formula & space group & method & result \\
\hline
PtCd$_{2}$BaSi & No. 107 & DFT (PBEsol) & elastic constant C33 110.4 GPa; elastic constant C44 33.27 GPa; Drude plasma energy (mean over directions) 4.293 eV; Drude plasma energy (in the basal plane) 3.649 eV; Drude plasma energy (along c) 5.354 eV; resistivity times mean free path, ρλ (mean over directions) 18.25 10⁻¹⁶ Ω m² \\
ordered MnFeHf$_{0.5}$Zr$_{0.5}$Si$_{2}$ & No. 21 & r2SCAN meta-GGA & longest distance from Si to its first shell of neighbours 2.363 Å \\